Bis(ethylcyclopentadienyl)ruthenium adsorbed on a full inhibitor layer of acetic acid (bound by AcOH → C2H3O2* + ½ H2; 5.6 per nm²), less one molecule per cell, on bare TiN(100) (1.78 nm² cell) was studied in optB88-vdW//r²SCAN+rVV10 (remark: not checked against measurements; its electronic state is in doubt), where its molecular adsorption energy (negative if bound) equals -1.48 eV.

Within optB88-vdW//r²SCAN+rVV10, bis(ethylbenzene)molybdenum adsorbed on a full inhibitor layer of (dimethylamino)trimethylsilane (bound by SiMe3(NMe2) + H* → SiC3H9* + C2H7N; 2.7 per nm²), less one molecule per cell, on a-Al2O3 (7.2 OH/nm²) (1.11 nm² supercell) (remark: not checked against measurements; crowded by its periodic images; one patch of a glass that a learned potential made; the slab has a lower form) is found to have a molecular adsorption energy (negative if bound) of -1.29 eV.

MoO2Cl2 adsorbed on a full inhibitor layer of acetylacetone (enol) (bound by Hacac → C5H7O2* + H*; 0.7 per nm²) on a-SiO2 (4.1 OH/nm²) (1.45 nm² supercell) was studied in ωB97M-V//r²SCAN+rVV10 (remark: not checked against measurements; one patch of a glass that a learned potential made; the slab has a lower form), where its molecular adsorption energy (negative if bound) equals -0.93 eV.

H2O adsorbed on a full inhibitor layer of butanethiol (bound by BuSH → C4H9* + S* + ½ H2; 2.7 per nm²) on W(110) (clean surface) (1.48 nm² supercell) was studied in r²SCAN+rVV10 (remark: this method missed its lab check on layers' densities and losses; includes a rearrangement of the surface), where its molecular adsorption energy (negative if bound) equals -0.50 eV.